Calculated properties

Pb substituting for Sn (next to 2 Ge and 2 Si) in SnGe4Si (P1) (1 in 4) was studied in rev-vdW-DF2 (remark: doubtful: it includes the strain energy of another functional's geometry), where its substitution energy E_sub equals 0.62 eV. A neutral C interstitial in MgWRh6 (P4/mmm) (32-atom cell) was studied in r²SCAN, where its electronic density of states near the Fermi level (within about 0.4 eV) equals 0.676 states/eV per atom. A neutral Sc-on-Ru antisite (site 2 of 3) in Sc4VRu5 (P4/mmm) (40-atom cell, from the pure elements) was studied in r²SCAN, where its E_form equals 1.43 eV. Na incorporated on the Si sublattice in pentatitanium trisilicide (P6₃/mcm) (substituted fraction x = 1/12) was studied in r²SCAN, where its substitution energy E_sub equals 5.77 eV. Within HISS, W incorporated on the Mo sublattice in MoAl₅ (P6₃22) (substituted fraction x = 1/6) is found to have an electronic density of states near the Fermi level (within about 0.4 eV) of 0.144 states/eV per atom. Y2ZnSi (C2/m) was studied in r2SCAN+D3(BJ), where its electronic density of states near the Fermi level (within about 0.4 eV) equals 0.447 states/eV per atom. Within WC, NdRh₂P₂ (P4/nmm) is found to have a magnetic moment of 0.64 μB/atom. Mo incorporated on the Hf sublattice (3-fold site) in Hf₄SeS (P6̄m2) (substituted fraction x = 1/16) was studied in SevenNet-l3i5 (machine-learned potential), where its substitution energy E_sub equals 1.69 eV. Within r²SCAN, the (110) surface of Rb2KOCl (Cmcm) (3.9 Å film) is found to have an ionization energy of 1.95 eV. Mg₂ZrRh (I4/mmm) was studied in HISS, where its electronic density of states near the Fermi level (within about 0.2 eV) equals 0.396 states/eV per atom. Hf₂ZrN (Cmmm) was studied in GGA-PBEsol, where its theoretical energy band gap equals 0.00 eV. Within optB88-vdW, Pd₆Ag₅Bi (010) (Cmmm) (12.5 Å slab) (remark: doubtful: it includes the strain energy of another functional's geometry) is found to have a surface energy σ of 1.31 J/m2. GaSeS (P1) was studied in GGA-PBEsol (remark: doubtful), where its ε_∞ (isotropic average) equals 8.793 and its orientationally averaged refractive index in the long-wavelength limit equals 2.965. Within rMS-RPBEl, scandium monoselenide (112̄0) (P6̄m2) (12.6 Å slab) is found to have a theoretical energy band gap of 0.00 eV. Mo incorporated on the Nb sublattice in Ta₆Nb₂CN₃ (P2/m) (substituted fraction x = 1/4) was studied in GGA-PBEsol, where its substitution energy E_sub equals 0.90 eV. PbCd₃S₄ (010) (Cm) (6.3 Å slab) was studied in HSE, where its theoretical min. direct gap equals 2.601 eV.